Calculations on a •Al≡N3 dangling bond with an added Cl, near the interface of Si<sub>3</sub>N<sub>4</sub> on polar-face Al<sub>0.25</sub>Ga<sub>0.75</sub>N (0.7 Å from interface 1 on the Al<sub>0.25</sub>Ga<sub>0.75</sub>N side, metal-face Al<sub>0.25</sub>Ga<sub>0.75</sub>N(0001) in contact with Si<sub>3</sub>N<sub>4</sub>) with DFT (r2SCAN) (remark: one site in one model; shallow levels aren't counted; a lower structure may be missing) yield a stable charge state across the Al<sub>0.25</sub>Ga<sub>0.75</sub>N band gap of 0.00 e.